## theta-Al2O3, pair made of a silicon-for-aluminum substitution and a gallium-for-aluminum substitution, charge 0, spin 1/2, on the Al site with 4 O at a mean 1.77 Å and the Al site with 4 O at a mean 1.77 Å, about C1 symmetry, nucleus: O with 1 Si at 1.72 Å and 3 Al at 1.99 to 2.13 Å, 1.72 Å from the atom with the most spin
HSE06 hybrid DFT results
remark: this charge is never the stable one
net p spin on the atom (in its PAW sphere): 0.031 electrons

## HfSiO4 in I41/amd, La on Hf's site, charge 0, spin 1/2, about C1 symmetry, nucleus: O with 1 Si at 1.65 Å and 1 Hf at 2.09 Å, with the most spin
HSE06 hybrid DFT results
remark: the defect's images may have set the spin's place
net p spin on the atom (in its PAW sphere): 0.478 electrons

## ferroelectric orthorhombic HfO2, pair made of a magnesium-for-hafnium substitution and a carbon-for-oxygen substitution, charge +1, spin 1/2, on the O site with 3 Hf at a mean 2.10 Å, about C1 symmetry, nucleus: O with 1 C at 1.39 Å, 1 Mg at 2.13 Å and 2 Hf at 2.29 to 2.64 Å, 1.39 Å from the atom with the most spin
HSE06 hybrid DFT results
remark: the electron may be partly the host's own
net p spin on the atom (in its PAW sphere): 0.082 electrons

## ordered Hf0.5Zr0.5O2 in Pc, pair made of an interstitial hydrogen atom and a strontium-for-hafnium substitution, polar orthorhombic phase, Hf and Zr in alternate (001) planes, charge 0, spin 1/2, about C1 symmetry, nucleus: O with 1 O at 2.08 Å, 2 Zr at 2.21 to 2.31 Å and 2 Hf at 2.23 to 2.24 Å, 2.08 Å from the atom with the most spin
HSE06 hybrid DFT results
remark: this charge is never the stable one
net p spin on the atom (in its PAW sphere): 0.308 electrons

## wurtzite AlN in P63mc, B on Al's site next to Mg on Al's site, charge 0, spin 1/2, about Cs symmetry, nucleus: N with 3 Al at 1.89 to 1.90 Å, with the most spin
HSE06 hybrid DFT results
net p spin on the atom (in its PAW sphere): 0.516 electrons

## beta-Ga2O3 in C2/m, Be on Ga's site next to S on O's site, charge 0, spin 1/2, on the Ga site with 4 O at a mean 1.84 Å and the O site with 3 Ga at a mean 1.91 Å, about Cs symmetry, nucleus: O with 3 Ga at 1.84 to 1.93 Å, 3.07 Å from the atom with the most spin, mean of 2 alike
HSE06 hybrid DFT results
remark: this charge is never the stable one
net p spin on the atom (in its PAW sphere): 0.013 electrons